Within HSE06 on r²SCAN geometries, an O atom (bonded to 1 In, 1 Ga and 2 Zn; 3.96 Å from the defect) at interstitial H (charge -1; as H on metal; nearest metals Zn at 1.7 Å, In at 2.0 Å, Ga at 2.4 Å, Zn at 3.0 Å and Ga at 3.1 Å) in InGaZnO$_4$ quenched into the amorphous state at 3 K ps⁻¹ (remark: such values missed their lab check; a learned potential made the glass; usually not the lowest form at this charge) is found to have a ¹⁷O NMR quadrupolar coupling parameter C_Q of 3.22 MHz.